{"compound": "ordered Si0.5Ge0.25Sn0.25", "space_group": "P3m1", "system": "neutral Sn_{Si} center (next to 3 Ge and 1 Si), 32-atom supercell, referenced to the pure elements", "method": "PET-OMAD-S (machine-learned potential)", "formation enthalpy [eV]": 0.1}